Simulation summary

orthorhombic Ba₂Ag₅Al₅ (No. 47)
functional: DFT-r2SCAN
unscreened plasma frequency: 4.39 eV
Fermi-surface rms average of vF: 6.23 ×10⁵ m/s
ρ·λ: 17.2 ×10⁻¹⁶ Ω m²
lowest free-carrier plasma energy: 3.41 eV
largest intraband plasma frequency: 4.85 eV
resistivity–mean free path product along the best axis: 14.2 ×10⁻¹⁶ Ω m²

orthorhombic CaZnIn₂ (No. 63)
functional: DFT-r2SCAN
modulus of the zinc nuclear quadrupole coupling e²Qq/h: 3.93 MHz
Zn NQR frequency ν_NQR (highest line): 1.14 MHz
Vzz(In): 6.43 ×10²¹ V/m²
indium electric field gradient (EFG) asymmetry parameter: 0.09
modulus of the indium nuclear quadrupole coupling e²Qq/h: 120 MHz
In NQR frequency ν_NQR (highest line): 20.0 MHz